DFT results

r2SCAN meta-GGA predicts that titanium zinc carbide (Ti3Zn3C) [Fd-3m] has a bulk modulus of 141 GPa.